First-principles data

Q: What does rev-vdW-DF2//r2SCAN+rVV10 give for SF6 on Si(111) terminated by one Cl atom per surface Si atom (coverage 0.87 per nm², intact) (remark: not checked against measurements)?
A: The adsorption energy (negative if bound) is -0.14 eV.

Task: estimate the rev-vdW-DF2//r2SCAN+rVV10 result for EtOH adsorbed on bare α-Al2O3(1-102) (coverage 0.82 per nm², intact).
Answer: adsorption energy (negative if bound) -1.76 eV